DFT results

r2SCAN meta-GGA predicts that Na3Cd2RhO6 [No. 12] has a largest on-site spin moment (sphere-integrated) of 0.91 μB.
r2SCAN meta-GGA gives V3Al [No. 123] a largest on-site spin moment (sphere-integrated) of 1.54 μB.
r²SCAN+rVV10 predicts that RbCeMnTe3 [No. 63] has a largest on-site spin moment (sphere-integrated) of 4.29 μB and an energy difference E_non-AM − E_AM between the most stable non-altermagnetic and altermagnetic orders of -8.7 meV per magnetic atom.
r2SCAN meta-GGA predicts that MnRhGa2 [P4/mmm] has a largest on-site spin moment (sphere-integrated) of 3.56 μB.
r²SCAN+rVV10 gives AgMg3Cl8 [No. 12] a largest on-site spin moment (sphere-integrated) of 0.38 μB.
r2SCAN meta-GGA gives CrBe2 [No. 194] a largest on-site spin moment (sphere-integrated) of 2.65 μB.
r2SCAN meta-GGA predicts that Sr2RuSbO6 [P21/c] has a largest on-site spin moment (sphere-integrated) of 0.63 μB and an energy difference E_non-AM − E_AM between the most stable non-altermagnetic and altermagnetic orders of -1.3 meV per magnetic atom.
r2SCAN meta-GGA predicts that HfCo6Ga5 [No. 65] has a largest on-site spin moment (sphere-integrated) of 0.91 μB.
r²SCAN+rVV10 gives Rb3CaCe2Se6 [No. 12] a largest on-site spin moment (sphere-integrated) of 0.59 μB.
r2SCAN meta-GGA gives AgMgZnF6 [C2/c] a largest on-site spin moment (sphere-integrated) of 0.60 μB and an energy difference E_non-AM − E_AM between the most stable non-altermagnetic and altermagnetic orders of -1.2 meV per magnetic atom.
r²SCAN+U+rVV10 gives nchwaningite (Mn2SiO3(OH)2·H2O) a largest on-site spin moment (sphere-integrated) of 4.21 μB, an avg. spin splitting (VBM − 1 eV to VBM) of 0.008 eV, an avg. spin splitting (CBM to CBM + 1 eV) of 0.011 eV and an energy difference E_non-AM − E_AM between the most stable non-altermagnetic and altermagnetic orders of -0.1 meV per magnetic atom.
r2SCAN meta-GGA predicts that Fr2KCrH6 [Fm-3m] has a largest on-site spin moment (sphere-integrated) of 2.22 μB.
r2SCAN meta-GGA gives NiHfON [No. 11] a largest on-site spin moment (sphere-integrated) of 0.30 μB.
r2SCAN meta-GGA predicts that RbRa2IrO6 [No. 14] has a largest on-site spin moment (sphere-integrated) of 0.75 μB and an energy difference E_non-AM − E_AM between the most stable non-altermagnetic and altermagnetic orders of -18 meV per magnetic atom.
r2SCAN meta-GGA predicts that Ti7Ga3 [No. 12] has a largest on-site spin moment (sphere-integrated) of 0.81 μB.
r2SCAN meta-GGA gives NbMnRh2 [No. 59] a largest on-site spin moment (sphere-integrated) of 3.81 μB.
r2SCAN meta-GGA predicts that Ti4In3 [P6/mmm] has a largest on-site spin moment (sphere-integrated) of 0.50 μB.
r²SCAN+U predicts that Na4Ni3Sb2O10 [No. 12] has a largest on-site spin moment (sphere-integrated) of 1.69 μB.
r²SCAN+U gives BaMn2(P2O7)2 [P-1] a largest on-site spin moment (sphere-integrated) of 3.38 μB.
r2SCAN meta-GGA predicts that Sc3CuIn2 [No. 123] has a largest on-site spin moment (sphere-integrated) of 0.38 μB.
r²SCAN+U gives WO(PO4) [C2/c] a largest on-site spin moment (sphere-integrated) of 0.44 μB and an energy difference E_non-AM − E_AM between the most stable non-altermagnetic and altermagnetic orders of -9.9 meV per magnetic atom.
r2SCAN meta-GGA predicts that CrSbS2 [R-3m] has a largest on-site spin moment (sphere-integrated) of 2.71 μB.
r²SCAN+U predicts that Mg2VO2(BO3) [No. 55] has a largest on-site spin moment (sphere-integrated) of 1.52 μB and an energy difference E_non-AM − E_AM between the most stable non-altermagnetic and altermagnetic orders of -0.6 meV per magnetic atom.
r²SCAN+U gives TiTa2O6 [No. 12] a largest on-site spin moment (sphere-integrated) of 1.12 μB.
r2SCAN meta-GGA gives MgFeP [No. 129] a largest on-site spin moment (sphere-integrated) of 2.81 μB.
r2SCAN meta-GGA predicts that Mg14CrBi [Amm2] has a largest on-site spin moment (sphere-integrated) of 4.15 μB.
r2SCAN meta-GGA predicts that NaYbSe2 [R-3m] has a largest on-site spin moment (sphere-integrated) of 0.67 μB.
r²SCAN+U predicts that Ba2CuWO6 [No. 139] has a largest on-site spin moment (sphere-integrated) of 0.73 μB.
r²SCAN+U predicts that ScZrV2O6 [No. 1] has a largest on-site spin moment (sphere-integrated) of 2.07 μB.
r2SCAN meta-GGA gives V6CrRh [No. 65] a largest on-site spin moment (sphere-integrated) of 0.57 μB.
r2SCAN meta-GGA predicts that CeRhSi [No. 62] has a largest on-site spin moment (sphere-integrated) of 0.75 μB and an energy difference E_non-AM − E_AM between the most stable non-altermagnetic and altermagnetic orders of -8.7 meV per magnetic atom.
r2SCAN meta-GGA predicts that AgMnPaS4 [Imma] has a largest on-site spin moment (sphere-integrated) of 4.26 μB and an energy difference E_non-AM − E_AM between the most stable non-altermagnetic and altermagnetic orders of -7.9 meV per magnetic atom.